[r2SCAN+U with independent particles and r2SCAN+U's gap, at long wavelengths] Rh2GaFeO6 in Pc, #7: long-wavelength birefringence in the independent-particle approximation = 0.175, long-wavelength refractive index (IPA) = 3.03
[r2SCAN+U with independent particles and r2SCAN+U's gap, at long wavelengths] CuRa2O3 in Immm, #71: long-wavelength birefringence in the independent-particle approximation = 0.841, long-wavelength refractive index (IPA) = 2.47
[r2SCAN+rVV10 with independent particles and HSE06's gap, at long wavelengths] BaNb2O4 in Pmmn: long-wavelength birefringence in the independent-particle approximation = 0.657, long-wavelength refractive index (IPA) = 2.77
[r2SCAN with independent particles and HSE06's gap, at long wavelengths] InGaSeS in P63mc: long-wavelength birefringence in the independent-particle approximation = 0.060, long-wavelength refractive index (IPA) = 2.65
[r2SCAN with independent particles and HSE06's gap, at long wavelengths] NbGaLaLiN4 in P3_1, #144: long-wavelength birefringence in the independent-particle approximation = 0.006, long-wavelength refractive index (IPA) = 2.48
[r2SCAN with independent particles and HSE06's gap, at long wavelengths] Ga4Se3 in Pnnm, #58: long-wavelength birefringence in the independent-particle approximation = 0.324, long-wavelength refractive index (IPA) = 3.57
[r2SCAN with independent particles and HSE06's gap, at long wavelengths] Tl4HfTiO6 in Amm2: long-wavelength birefringence in the independent-particle approximation = 0.055, long-wavelength refractive index (IPA) = 2.12
[r2SCAN+D4 with independent particles and HSE06's gap, at long wavelengths] Ge6S7 in Cmcm, #63: long-wavelength birefringence in the independent-particle approximation = 0.399, long-wavelength refractive index (IPA) = 2.65
[r2SCAN with independent particles and HSE06's gap, at long wavelengths] SnZn3GeTe5 in R3m, #160: long-wavelength birefringence in the independent-particle approximation = 0.229, long-wavelength refractive index (IPA) = 3.67
[r2SCAN with independent particles and G0W0's gap, at long wavelengths] Sn6SiO8 in F-43m: long-wavelength birefringence in the independent-particle approximation = 0.000, long-wavelength refractive index (IPA) = 2.15
[r2SCAN+rVV10 with independent particles and HSE06's gap, at long wavelengths] SnGa2S3 in P3m1, #156: long-wavelength birefringence in the independent-particle approximation = 0.150, long-wavelength refractive index (IPA) = 2.58
[r2SCAN with independent particles and G0W0's gap, at long wavelengths] Mg2Cd3Se5 in I-4m2: long-wavelength birefringence in the independent-particle approximation = 0.002, long-wavelength refractive index (IPA) = 2.24
[r2SCAN+D4 with independent particles and HSE06's gap, at long wavelengths] GeS in R-3m, #166: long-wavelength birefringence in the independent-particle approximation = 0.673, long-wavelength refractive index (IPA) = 3.70; vs expt.: GeS (Pnma): refractive index = 3.267 (at 589 nm)